First-principles data

Formula & System & Method & Largest lasting moment of a d shell in the paramagnet [μB] & Largest instantaneous moment of a d shell [μB] \\
\hline
antiperovskite Ni$_{3}$InN & Sc-for-In substitution, 1/8 substitution & PBEsol+DMFT & 0.052 & 1.019 \\